Calculated properties

Crystal, Case, Theory, Remark, "E(-1/-3) − E_V, with E_V of In0.5Ga0.5As [eV]", "E(-2/-3) − E_V, with E_V of In0.5Ga0.5As [eV]"
interface-adjacent As vacancy in the Al2O3/In0.5Ga0.5As(001) heterostructure with a cation-terminated In0.5Ga0.5As surface, "interface 1 (Al2O3 on the upper cation-terminated (001) face of In0.5Ga0.5As), 2.0 Å into In0.5Ga0.5As, bonded to 2 Ga + 2 In", r2SCAN meta-GGA, one site in one model; one charge is only metastable; includes a wider rearrangement of the stack; not converged with the cell's size; the same calculation in HSE06 missed its lab check, 1.24, 0.96